crystal & space group & method & calculated energy gap [eV] \\
\hline
HfAuCu4 & F-43m & HSE06 & 0.00 \\